Simulation summary

[HSE06] substitutional As on the Al site near the interface of Al2O3 on cation-terminated In0.5Ga0.5As(001), 3.2 Å into the amorphous Al2O3 from interface 1, the upper cation-terminated (001) face of In0.5Ga0.5As against Al2O3, at a site bonded to 4 O, Fermi level at the VBM of In0.5Ga0.5As, against grey As and fcc Al (remark: one site in one model; a hybrid's energy for a metal is a doubtful reference; not checked against measurements): E_form(q = +2) = 5.85 eV, E_form(q = +1) = 6.86 eV
[r²SCAN] PdSi in Pnma, no. 62, isolated [010] nanowire with a diameter of 0.57 nm, made, 6 atoms/cell, cell formula Pd3Si3, 300 K, I ∥ wire axis (remark: not checked against measurements): ballistic Landauer conductance at μ − EF = -0.2 eV = 2.42 G₀, ballistic Landauer conductance at μ − EF = -0.1 eV = 1.89 G₀, ballistic Landauer conductance at μ − EF = +0.1 eV = 2.61 G₀, ballistic Landauer conductance at μ − EF = +0.2 eV = 3.03 G₀
[HSE06] diamond cubic Si, nearest-neighbor N_Si–Au_Si pair, total magnetic moment 2 μB for q = 0 and 1 μB for q = -1 (remark: the spin is unsure; from an extrapolated curve; such barriers missed their lab check, and real ones can be far lower): ΔEb for electron capture, q = 0 (classical, from potential energy curves along the configuration coordinate) = 0.13 eV, height of the crossing point above the initial-state minimum in the configuration coordinate diagram, hole capture at q = -1 = 0.52 eV
[RPBE on rescaled r2SCAN geometries] Al in Fm-3m, no. 225, Co_Al-O_i pair, 108-site supercell, pair separation 3.37 Å, 2 common host neighbors, O coordinated by 4 Al (remark: not checked against measurements; too high if the lone guest has a lower state with a moment; may not be converged with the k-mesh): E_bind (> 0 attractive, < 0 repulsive) = 0.010 eV
[r²SCAN] amorphous In-Ga-O with In:Ga = 2:1, In atom (bonded to 7 O; to 6 O without the defect; 3.04 Å from the defect) at an O vacancy (charge +2; the missing O was bonded to 2 In and 1 Ga; nearest metals Ga at 2.0 Å, In at 2.3 Å, In at 2.5 Å, Ga at 2.7 Å and In at 3.0 Å) (remark: such values missed their lab check, which had only other elements; a learned potential made the glass): C_Q(¹¹⁵In) = -213 MHz, EFG asymmetry parameter η = 0.27
[a mean-field microkinetic model on rev-vdW-DF2 (worse than guessing on published processes)] deposition of iridium on Ir(111) by thermal ALD cycles of Ir(CF3COCHCOCF3)(CO)2/O2/CH3OH, doses: 10 Pa for 2 s then 100 Pa for 10 s then 100 Pa for 10 s, with 5 s purges, hfac: hexafluoroacetylacetonate (remark: this model missed its lab check; the model has no sink for the precursor's carbon, so any that stays limits growth; rests on which adsorbates are assumed to crowd each other; the precursor may go on decomposing, so the real window may end far lower; the film may be impure): ALD window start temperature (temperature scan 50 to 400 °C) = 200 °C
[HSE06] hexagonal La2O3 in P-3m1, F on O's site next to Hf on La's site, charge -1, spin 1/2, on the O site with 6 La at a mean 2.73 Å, about C1 symmetry, nucleus: La with 6 O at 2.35 to 2.91 Å and 1 F at 2.76 Å, with the most spin (remark: the cell is far too small for this state; the isotropic part lacks core polarization): isotropic hyperfine constant a_iso of ¹³⁹La = 38.4 MHz, ¹³⁹La dipolar hyperfine term A_dip (A∥ = A_iso + 2A_dip) = 8.71 MHz
[PBEsol ΔSCF on r2SCAN+rVV10 geometries] adsorbate-free W(110), surface W atom (bonded to H and 10 W, and to C and Ga of the adsorbate; 0.1 Å above the adsorbate-free surface's top heavy atom; one of 3 alike) beside intact adsorbed GaEt3, coverage 0.88 × 10¹⁴ cm⁻² (remark: its lab check passed, but had no case like this; at best metastable, as a reacted form is lower): W 4f7/2 binding energy (referenced to the Fermi level, calibrated to one measured line) = 31.33 eV, binding energy offset of the tungsten 4f7/2 photoemission peak from the substrate's own peak = -0.06 eV
[RPBE//r2SCAN+rVV10] α-cristobalite SiO2(101) at a hydroxyl coverage of 4.9 nm⁻² (one OH per silanol Si), reaction O-InMe2* + MeOH → O-InMe(OMe)* + CH4 (co-reactant's ligand exchange; following O-H* + InMe3 → O-InMe2* + CH4; the grafted In is bonded to one O and one OH of the surface), simulation cell of area 1.63 nm² (remark: not checked against measurements): adsorption energy E_ads of the reactant (negative = exothermic) = -0.36 eV, ΔE from infinitely separated reactants to infinitely separated products = -0.86 eV, energy change on going from infinitely separated reactants to surface-bound products, before any desorb = -0.76 eV, desorption energy of the gas-phase product = -0.11 eV
[PBEsol on HSE06 geometries] beta-Ga2O3 in C2/m, Li on Ga's site next to Zr on Ga's site, charge 0, spin 1/2, on the Ga site with 4 O at a mean 1.84 Å and the Ga site with 6 O at a mean 2.00 Å, about C1 symmetry, nucleus: Zr with 6 O at 1.92 to 2.29 Å, part of the defect, 4.48 Å from the atom with the most spin (remark: the isotropic part lacks core polarization): ⁹¹Zr anisotropic hyperfine coupling constant b (A∥ = a + 2b) = -0.29 MHz
[r2SCAN+rVV10] zinc blende GaN co-doped with 8.33% Mg and 8.33% Ge on the cation sites, cell and ions relaxed to zero stress, single Ga40Mg4Ge4N48 SQS cell: cell volume divided by the number of cation sites = 22.77 Å^3
[PBE0-D3(BJ)/SMD//B3LYP-D4] wet-etch step in which aqueous HF2⁻ breaks the Si-O bond of the SiO2 cluster model SiF3-OSiH3, 6 additional explicit water molecules, 1 M etchant, associative mechanism (remark: this method missed its lab check): G_rel of the reactant complex (RC) at 25 °C, with the infinitely separated reactants set to zero = 28.8 kJ mol⁻¹, Gibbs free energy of the first transition state (Si-F bond formation and H transfer) relative to the separated reactants at 25 °C = 36.3 kJ mol⁻¹, free energy of intermediate 1 (adduct) at 25 °C with respect to the separated reactants = -17.6 kJ mol⁻¹, ΔG_TS2 (Si-F bond forming + H transfer, T = 25 °C, relative to the free reactants) = 3.1 kJ mol⁻¹, relative free energy at 25 °C of the adduct formed as the second intermediate, with the sum of the isolated reactants set to zero = -25.7 kJ mol⁻¹, Gibbs energy ΔG at 25 °C of the third intermediate (an adduct) referenced to infinitely separated reactants = -30.9 kJ mol⁻¹
[r2SCAN-D4//ωB97X-D3(BJ)] the gas-phase protolysis WH2Cp2 + (CH3)2NNH2 → WH(CH3N(CH3)NH)Cp2 + H2 (remark: the same calculation in ωB97M-V missed its lab check on transition metals' reaction enthalpies): enthalpy change from reactants to products at 298 K = 34.4 kJ mol⁻¹
[r²SCAN] P63mc phase of ZnO incorporating 1.2×10²¹ Ce atoms per cm³ in place of 2.78% of its Zn atoms, q = 0 dopants in a periodic supercell, undoped-host r2SCAN lattice parameters, site symmetry Cs, scalar-relativistic (remark: the same calculation in HSE06 missed its lab check; another form is close in energy, and other methods may prefer it): rigid-band blue shift of the absorption edge of the undoped host at the same electron density = 1.353 eV, optical effective mass m*_opt from rigidly filling the undoped host's conduction band with as many electrons = 0.470 m_e, bare plasma energy for the same number of electrons in the rigid bands of the undoped host = 1.86 eV
[G0W0@ωB97X-D3(BJ)//ωB97X-D3(BJ)] gaseous ZnEtPh, name: ethyl(phenyl)zinc (remark: not checked against measurements): binding energy of the occupied level numbered 14 from the HOMO, degenerate sets counted once = 16.6 eV, binding energy of the occupied level numbered 15 from the HOMO, degenerate sets counted once = 17.0 eV, binding energy of the occupied level numbered 16 from the HOMO, degenerate sets counted once = 19.2 eV, binding energy of the occupied level numbered 17 from the HOMO, degenerate sets counted once = 19.9 eV, binding energy of the occupied level numbered 18 from the HOMO, degenerate sets counted once = 23.2 eV, binding energy of the occupied level numbered 19 from the HOMO, degenerate sets counted once = 23.7 eV
[r2SCAN+rVV10 on rev-vdW-DF2 geometries] adsorbate-free rutile-type GeO2(110), ordered monolayer of the phosphonic acid C8H19O3P (R-PO(OH)2 → RPO3H* + H*, R = octyl, H* on a surface anion), 3.74 molecules per square nanometre, with 2 in the computational cell (remark: this kind of calculation missed its lab check; sensitive to the slab's thickness; such changes were mostly too negative; a proton has passed between the heads, so the equation gives their average form): Φ_coated − Φ_uncoated (step in E_vac at zero band bending) = -2.38 eV